Simulation summary

At the PET-OMAD-S (machine-learned potential) level, Ag₂SiSe₃ (Cmc2₁) shows a shear modulus (Hill average) of 13.86 GPa, a Young's modulus (Hill average) of 37.99 GPa, a Poisson's ratio (Hill average) of 0.370, a longitudinal speed of sound in a polycrystal of 3.478 km/s, a transverse speed of sound in a polycrystal of 1.578 km/s and an elastic Debye temperature of 183.9 K.
According to HSE06, Mg₂ZrPt₃ (P4/mmm) (lattice parameters set to Mg₂TaPt₃ values) has a density of states within about 0.2 eV of the Fermi level of 0.328 states/eV per atom.
According to HSE06, hexagonal perovskite BaNiO₃ (under biaxial strain of +1.5% in the (101̄0) plane, other dimensions fixed) has a theoretical band gap of 3.13 eV.
At the r²SCAN level, TaTiRu₃Co₃ (P4mm) shows a volume of 12.9 Å³/atom.
At the PET-OMat-S (machine-learned potential) level, Zr4AuZn3 (P4/mmm) shows an elastic constant C44 of 62.60 GPa, a Poisson's ratio (Hill average) of 0.378, a longitudinal speed of sound in a polycrystal of 4.186 km/s, a transverse speed of sound in a polycrystal of 1.854 km/s and an elastic Debye temperature of 233.6 K.
According to PBEsol, CdZn₃S₄ (R3m) (1.5 GPa) has a volume of 20.1 Å³/atom.
According to HSE06, Al₃NPAs (Imm2) (2.5 GPa) has a theoretical band gap of 1.26 eV.
According to PBEsol, Mg₃Hf₂TiIr₃Ga₃ (Imm2) (biaxial ε_∥ = +1.2%, (001) plane) (remark: without LO-TO splitting) has a top optical phonon of 355 cm-1.
At the r²SCAN level, TiNb₇ (P4/mmm) shows a density of 8.096 g/cm³, a mean distance to the nearest neighbour of 2.850 Å, a lattice constant a of 4.659 Å, a lattice constant c of 6.597 Å and a mean distance from the Nb site to its 8 nearest neighbours of 2.853 Å.
At the r2SCAN+rVV10 level, W₂CrS₄Se₂ (P3m1) shows a mean electron mass of 1.43 m_e.
At the HSE06 level, BaSrCdTeO₆ (Cm) shows a theoretical band gap of 3.28 eV.
According to HSE06, Ba3Ti2S7 (I4/mmm) has a theoretical band gap of 0.57 eV.